Calculated properties

## Hf2ZrPbO8 (I-4)
r2SCAN meta-GGA results
max. Γ phonon freq. (computed cell): 693.4 cm⁻¹

## In2Al2NP3 (P3m1)
r2SCAN meta-GGA results
frequency of the lowest Γ-point optical mode (negative values denote imaginary frequencies): 61.85 cm⁻¹

## YSi2 (P6/mmm)
PBEsol+SOC results
electronic DOS in a window of about ±0.2 eV centered on the Fermi energy: 0.619 states/eV per atom

## Ti4WCu3 (P4/mmm)
PET-OMat-S (machine-learned potential) results
average volume per atom: 15.0 Å³ per atom

## ilmenite NiTiO3 (R-3), +3% uniaxial strain along [1-100]
HSE06 hybrid DFT results
remark: not the ground state
computed energy gap: 4.07 eV

## HfZrMoRh (P4mm), under 9 GPa pressure
optB88-vdW results
average volume per atom: 17.2 Å³ per atom

## ordered Cs0.5Rb0.5Au (P4/mmm)
PET-OMAD-S (machine-learned potential) results
elastic constant C44: 10.66 GPa
Poisson's ratio νH in the Hill approximation: 0.275
polycrystalline longitudinal sound velocity: 1.924 km/s
polycrystalline shear wave velocity: 1.071 km/s
Debye temperature (elastic): 109.3 K

## BaLi2HfSe3S (Cm)
DD-RSH-CAM results
computed energy gap: 3.75 eV